Compound & Symmetry & Case & Functional & Remark & Result \\
\hline
monoclinic iridium & C2/m & neutral vacancy (V(Ir)) (site 1 of 2), 27-atom host supercell, chemical potentials taken from the elemental phases & r2SCAN+SOC & doubtful: it includes the strain energy of another functional's geometry & formation energy E_f 1.47 eV \\
Y6RuSb2 & P-62m & neutral Y vacancy (12-fold site), 27-atom cell, from the pure elements & vdW-DF & doubtful: it includes the strain energy of another functional's geometry & formation energy E_f 1.70 eV \\
(11-20) trigonal intermetallic Hf2PdNi3Al2 surface & P3m1 & film thickness 10.2 Å & PBEsol & - & DOS within ~0.2 eV of EF 0.692 states/eV per atom \\
RbKMoCl4Br2 & C2 & - & optPBE-vdW & - & net magnetization 0.22 Bohr magnetons per atom \\
tetragonal copper zinc tin selenide & I-42m & Rh at the Cu position (Rh(Cu)), dopant: Rh, 10% & PBEsol & doubtful: the moment doesn't fit the electron count, so bands are partly filled on this k-mesh & net spin magnetisation per cell 1.26 Bohr magnetons; maximum site-projected spin moment 0.548 Bohr magnetons \\
RhAl8 & I4/mmm & (100) surface, 8.4 Å film & WC & doubtful: it includes the strain energy of another functional's geometry & surface energy per unit area 1.20 J/m² \\
tetragonal BiLa2SbTe2 & P-4m2 & Mn at the Bi position (Mn(Bi)), site fraction 1/4 & r2SCAN+rVV10 & doubtful & energy of substitution 1.38 eV \\
Ru2Pt2CuAgAl12 & I4mm & - & PBEsol & - & DOS within ~0.4 eV of EF 0.359 states/eV per atom \\
monoclinic Al2In2N3As & Pm & neutral Al vacancy (V(Al)) (site 3 of 4), periodic cell with 32 atoms & BLYP & doubtful & DOS within ~0.4 eV of EF 0.194 states/eV per atom \\
(0001) hexagonal intermetallic TaRh3 surface & P6_3/mmc & film thickness 13.3 Å & PBEsol & - & vacuum work function 5.08 eV \\
monoclinic barium thorium silver selenide (Ba2ThAg2Se5) & C2/m & (100) facet, film thickness 12.7 Å & r2SCAN & - & electron affinity 3.04 eV \\
intermetallic Ti2Ta & - & (10-11) thin film, ≈9 Å thick, Ti → Zr substitution at the outermost Ti sites & PBEsol & - & average nearest-neighbor distance 2.740 Å; vertical distance between the top and bottom atoms 7.339 Å; first-neighbor distance from a substitutional site to the film's host atoms 2.791 Å \\